At the r2SCAN level, AlMn3Ti2 (space group P63/mmc) (remark: The state that began with all its spins parallel has lost its moments, and lies 181 meV per spin above this order in r2SCAN, which is far more than parallel spins do in the model. So its spins don't follow the model, and none of these values can be relied on) shows a mean spins by Hirshfeld partitioning (Mn) of 2.85 μB. According to r²SCAN + spin-orbit coupling, In3Rh4Fe (space group P4/mmm) has an orbital moment of Fe for c-axis magnetisation of 0.063 Bohr magnetons and an orbital moment per Fe atom (M ∥ a) of 0.052 Bohr magnetons. At the r²SCAN with HSE06's shift level, glassy Sb-Te (44 at.% Te, balance Sb) (remark: a learned potential made the glass; this method failed a lab check: Tauc gap, between like materials) shows a theoretical optical gap E_opt from Tauc extrapolation of 0.487 eV. At the r²SCAN + spin-orbit coupling level, mobile holes (h⁺) in TiCa4N4 (space group P-1) shows a maximum PF/τ at 600 K of 17 ×10¹⁰ W/(m K² s) and a maximum PF/τ at 900 K of 20 ×10¹⁰ W/(m K² s). According to r2SCAN, IrMoSi (space group Pnma) has an electric field gradient V_zz at Ir of -1.29 ×10²¹ V/m² and a (V_xx − V_yy)/V_zz at the Ir site of 0.58. According to r2SCAN, WCaBa2N4 (space group Fddd) (300 K) has an anharmonic phonon linewidth as a percentage of phonon frequency (weighted by heat capacity) of 5.3. At the r²SCAN with HSE06 band edges level, a Hf-on-Zr antisite in ordered Hf0.5Zr0.5O2 (space group P-1) (growth conditions most conducive to defect formation) (remark: further charges may be stable) shows a formation energy with the Fermi level at midgap of 0.00 eV. According to r2SCAN, the Mössbauer hyperfine parameters of 193Ir in Ir3PdBa2O12 (space group R-3m) has a δ_IS (Ir, rel. to Ir metal) of 0.47 mm/s, a ΔE_Q(Ir) of -4.45 mm/s, an electric field gradient V_zz at Ir of -27.2 ×10²¹ V/m² and a (V_xx − V_yy)/V_zz at the Ir site of 0.61. According to r2SCAN, AlAsO4 (space group I-4) (at 300 K) has a lattice thermal conductivity κ_L in the a direction of 16 W/mK, a κ_L along b of 16 W/mK and a c-axis phonon thermal conductivity k_ph of 9.8 W/mK. At the r²SCAN + spin-orbit coupling level, AgFeSe2O8 (space group C2/m) shows a MAE per unit volume of 0.17 MJ/m³. At the r2SCAN level, CoPd2Pt (space group P4mm) shows a C66 of 29.3 GPa. According to G0W0 from r²SCAN, plus r²SCAN's shift by spin-orbit coupling, hexagonal lanthanum oxysulfide (space group P-3m1) (at the r²SCAN equilibrium geometry) has a theoretical E_g^dir of 4.88 eV. According to r²SCAN + spin-orbit coupling, holes in CsHSi2O5 (space group Pnma) (remark: The holes are so heavy that they may hop rather than move in bands, which the calculation assumes) has a maximum PF/τ at 600 K of 8.7 ×10¹⁰ W/(m K² s) and a maximum PF/τ at 900 K of 8.6 ×10¹⁰ W/(m K² s). According to r²SCAN+rVV10 with HSE06 band edges, a F-for-O substitution in C18H32CdN6O8 (space group C2) (Wyckoff 4c, x = 0.07, y = 0.29, z = 0.31) has a classical barrier for nonradiative hole capture in charge state 0 of 0.30 eV. According to r2SCAN, NbP4O12 (space group C2/c) (600 K) has a 50% thermal conductivity accumulation frequency at 100 nm grain size of 62 cm^-1 and a 90% thermal conductivity accumulation frequency at 100 nm grain size of 962 cm^-1. At the r2SCAN level, Nb6FePt (space group Pm-3) shows a mean spins by Hirshfeld partitioning (Fe) of 2.51 μB. According to r2SCAN, MnCuIO6 (space group P42nm) has a T_N of 249 K, a T_MFA of 366 K, a Weiss temperature of -251 K, a spin-wave bandwidth of 224 meV, a highest magnon speed of 18 km/s and a magnon velocity (minimum) of 14 km/s. According to r2SCAN, an a-CaO gate dielectric on Ge7Sn (remark: a learned potential made the glass; this method failed its lab check) has a gate insulator density ρ_ins of 2.974 g/cm^3 and an ε_inf (insulator) of 3.377. At the r²SCAN+rVV10 level, CsAuBr4 (space group P21/c) shows an Au quadrupolar coupling constant C_Q (absolute value) of 62.2 MHz and a highest Au NQR frequency of 32.5 MHz. According to r²SCAN+rVV10 and r²SCAN, Al2GeTe (space group I-42d) has a polaron-renormalised hole mass of 0.39 m0. According to r²SCAN with HSE06 band edges, V vacancy in tetragonal scheelite BiVO4 (space group I41/a) has a ZPL energy for hole capture by the -2 charge state of 1.81 eV. According to r²SCAN with HSE06 band edges, an Al-for-Sn substitution in SnBaSi3O9 (space group P-6c2) (growth conditions most conducive to defect formation) (remark: further charges may be stable) has a formation energy with the Fermi level at midgap of 0.52 eV. At the r2SCAN level, Ga3Pt2RhSc3 (space group P-62m) shows an electric field gradient V_zz at Pt of 42.5 ×10²¹ V/m² and a (V_xx − V_yy)/V_zz at the Pt site of 0.00. At the r2SCAN level, a neutral Mg vacancy in diopside (CaMgSi2O6) (space group C2/c) (Mg-rich) shows an unrelaxed formation energy E_f of 11.64 eV. At the r²SCAN+rVV10 level, Sn (100) on rock salt-type LiCl (110) shows a film–substrate separation of 3.16 Å. According to r²SCAN+rVV10, TaP (001) on CaMg2Bi2 (0001) (remark: this method failed a lab check: work of separation) has a W_sep of 0.74 J/m². According to r2SCAN, In2Ca8Ge (space group C2/m) has an electric field gradient V_zz at In of -8.53 ×10²¹ V/m², a (V_xx − V_yy)/V_zz at the In site of 0.67, an In quadrupolar coupling constant C_Q (absolute value) of 159 MHz, a highest In NQR frequency of 25.5 MHz, an electric field gradient V_zz at Ge of -4.54 ×10²¹ V/m² and a (V_xx − V_yy)/V_zz at the Ge site of 0.17. According to r²SCAN + spin-orbit coupling, MnSbTe4 (space group C2/m) has a Sb orbital moment for magnetization along [0.56 0 1] of -0.004 Bohr magnetons and a Sb orbital moment for magnetization along the b axis of -0.002 Bohr magnetons. According to r²SCAN+rVV10 shifted to the HSE06 gap, Ba4KCl10 (space group C2/m) has an index of refraction n for 589 nm light of 2.92. According to r2SCAN, double perovskite OsSm2LiO6 has an Os quadrupolar coupling constant C_Q (absolute value) of 76.6 MHz and a highest Os NQR frequency of 41.4 MHz. At the r²SCAN with HSE06 band edges level, a Sb-for-Sn substitution in SnSrSi3O9 (space group P-6c2) (growth conditions most conducive to defect formation) shows a defect formation energy at the valence band maximum (q = 0) of 1.48 eV. At the r²SCAN+rVV10 level, F-43m GaAs(111)B on F-43m AlP(111)A, fit 3 shows a dipole at the interface of 0.57 eV.